First-principles data

interstitial O near the interface of amorphous Al2O3 on bixbyite In2O3(001), 7.5 Å into the bixbyite In2O3 from interface 1, bonded to 1 In + 2 O at charge +2, bonded to 4 In at charge -2 / HSE06 (remark: one site in one model; not converged with the cell's size; this method missed its lab check) / ε(+2/+1) − E_VBM of bixbyite In2O3 0.97 eV / transition level below conduction band of bixbyite In2O3 (+2/+1) 1.63 eV / (+2/+1) charge transition level above the a-Al2O3 VBM 1.06 eV / (+2/+1) charge transition level below the CBM of amorphous Al2O3 4.38 eV